formula  symmetry  case  theory  remark  result  measured
clinocervantite (antimony(III,V) oxide)  -  (100) facet, 8.7 Å thick  LDA  -  work function φ 7.22 eV  -
S₄SnV  P2/m  substitutional Al impurity at the Sn site (Al(Sn)), substituted fraction x = 1/4  PBE+D3(BJ)  not the ground state  cell length a 5.428 Å; unit-cell parameter b 3.445 Å; c 6.129 Å; mean dopant-site bond length (CN = 6) 2.401 Å; volume change per atom -1.957 %  -
tellurium (Te)  P3₁21  (0001) facet, 11.9 Å thick  r2SCAN+D3(BJ)  doubtful: it includes the strain energy of another functional's geometry  surface energy 0.60 J/m^2  -
LuScSbBi  R3m  (11-20) surface, 8.6 Å film  PET-OMAD-S (machine-learned potential)  -  surface energy 0.87 J/m^2  -
CN₂Nb₄Ta₂  C2  -  r²SCAN  -  volumetric mass density 10.50 g/cm3; mean nearest-neighbor separation 2.165 Å; cell length a 5.331 Å; unit-cell parameter b 9.253 Å; c 4.960 Å; interaxial angle β in the conventional cell 90.09 deg  -
GeSi₃  R-3  neutral Ge vacancy defect (VGe), calculated in a cell of 32 atoms  r²SCAN  -  electronic DOS in a window of about ±0.4 eV centered on the Fermi energy 0.179 states/eV per atom  -
tetragonal ZrOS  P4/nmm  (100) surface, 14.4 Å film  PBEsol0  -  ionisation energy 6.95 eV  -
Sb4Se3Te3  C2/m  sheet, 2 layers  HSE06  -  ionisation energy 5.05 eV  -
AsGa₃PSb  P3m1  -  PBE  -  cell length a 4.119 Å; c 10.11 Å  -
Au₂Mn  I4/mmm  (001) facet, 17.4 Å thick  r²SCAN  -  work function φ 4.73 eV  -
BiK₂NbO₆  Fm-3m  substitutional W impurity at the Bi site (WBi), substituted fraction x = 1/4  r²SCAN  -  substitutional energy -6.51 eV  -
HfWO4  Cmmm  (010) surface, 3.5 Å film  PBEsol  -  surface energy 1.23 J/m^2  -
B31 nickel monosilicide  -  (100) facet, 7.7 Å thick  r2SCAN+rVV10  -  work function φ 4.96 eV  NiSi (Pnma): work function 4.82 eV
GaInS₂Te  Imm2  (010) facet, 15.0 Å thick  r²SCAN  -  mean nearest-neighbor separation 2.408 Å; vertical distance between the film's topmost and bottommost nuclei 15.65 Å; separation of the closest pair of atoms 2.238 Å  -
Hg₄SSeTe₂  Pm  -  PET-OMat-S (machine-learned potential)  -  ΔE_mix vs. P3m1 Hg₂SeTe and P3m1 Hg₂STe -0.379 meV atom⁻¹  -
GaAlSb2  R3m  (11-20) surface, 8.7 Å film  PBEsol  -  calculated VBM–CBM gap 0.59 eV  -
MoSi2C3  Imm2  (010) surface, 19.2 Å film  PBEsol  -  mean nearest-neighbor separation 1.874 Å; vertical distance between the film's topmost and bottommost nuclei 17.69 Å; separation of the closest pair of atoms 1.772 Å  -
NiAs-type BiRh  -  (10-10) facet, 14.5 Å thick  PW91  -  work function φ 4.31 eV  -
rutile germanium oxide  P4₂/mnm  (001) facet, 8.7 Å thick  PBE  -  surface energy 1.92 J/m^2  -
silver indium telluride (AgInTe₂)  R3m  (11-20) facet, 9.3 Å thick  PBE  -  electron affinity χ 4.46 eV  -
Br₃CdCl₃Ti  -  2D sheet  r²SCAN  -  ionisation energy 7.60 eV  -
Fe₂STe₃  Pm  -  r²SCAN  doubtful: it includes the strain energy of another functional's geometry  ΔE_mix vs. Pnnm FeTe₂ and Pnnm FeS₂ 101.3 meV atom⁻¹  -
Mo₂S₃Se  P3m1  neutral S vacancy defect (VS) (site 2 of 3), calculated in a cell of 24 atoms  LDA  -  calculated gap between the highest occupied and lowest unoccupied levels 0.068 eV  -
Zr3Cu4Si2  P31m  As substituting for Si, 1 in 6  PBE  -  cell length a 6.397 Å; c 3.997 Å; mean dopant-site bond length (CN = 3) 2.532 Å; volume change per atom 0.403 %  -
C₂GeSi₃  C2  (100) facet, 14.9 Å thick  PBE  doubtful: it includes the strain energy of another functional's geometry  surface energy 1.23 J/m^2  -
BiS₄Sb₃Se₂  -  2D sheet  PBE  -  electron affinity χ 5.10 eV  -
CdInLiNi  F-43m  (110) facet, 6.8 Å thick  PW91  -  electronic DOS in a window of about ±0.2 eV centered on the Fermi energy 0.508 states/eV per atom  -
Ag4BrCl3  Pm-3m  -  PET-OMAD-S (machine-learned potential)  -  atomic volume 20.9 Å³ per atom  -
PbGe  F-43m  -  PBE  -  electronic DOS in a window of about ±0.4 eV centered on the Fermi energy 0.172 states/eV per atom  -
GaInSSe  P6₃mc  2D sheet, layer count 1  rev-vdW-DF2  doubtful  electron affinity χ 4.35 eV  -
AsBiGaIn  R3m  -  r²SCAN  -  atomic volume 30.2 Å³ per atom  -
CSi₆Sn  Pm  -  vdW-DF2  -  electronic DOS in a window of about ±0.4 eV centered on the Fermi energy 0.156 states/eV per atom  -